When Pnma Sn2S3(001) on Fm-3m BaF2(111) is calculated with r2SCAN+rVV10 with HSE06 band edges, the valence offset (film less substrate) is 4.02 eV and the conduction offset (film less substrate) is -3.59 eV.